Simulation summary

| Compound | System | Theory | Remark | Electronic reaction energy [eV] | Reaction free energy with each gas at 1 bar (200 °C) [eV] | Reaction free energy with each gas at 1 bar (300 °C) [eV] | Reaction free energy with each gas at 1 bar (400 °C) [eV] |
|---|---|---|---|---|---|---|---|
| reaction NiCp2(g) + 20 H2O(g) → Ni(s) + 10 CO2(g) + 25 H2(g) | - | optB88-vdW//rev-vdW-DF2 | this method missed its lab check, putting depositions too far uphill | 5.85 | -5.30 | -6.72 | -8.22 |
| the reaction W(C6H6)2(g) + 3 NH3(g) → W(s) + 9/2 C2H4(g) + 3 HCN(g) | - | r2SCAN+rVV10//rev-vdW-DF2 | this method missed its lab check, putting depositions too far uphill | 5.41 | 1.82 | 1.16 | 0.51 |
| ZrSi2(s) deposition via Zr(N(CH3)2)4(g) + 2 SiH3CH3(g) → ZrSi2(s) + 4 CH3NCH2(g) + 4 H2(g) + 2 CH4(g) | - | rev-vdW-DF2 | this method missed its lab check, putting depositions too far uphill | 3.62 | -1.18 | -2.05 | -2.92 |
| reaction Ru(hfac)2(CO)2(g) + 12 O3(g) + 5 H2(g) → Ru(s) + 6 CO2(g) + 6 CO(g) + 12 O2(g) + 12 HF(g) | hfac: hexafluoroacetylacetonate | RPBE//rev-vdW-DF2 | this method missed its lab check, putting depositions too far uphill | -44.40 | -57.73 | -60.54 | -63.30 |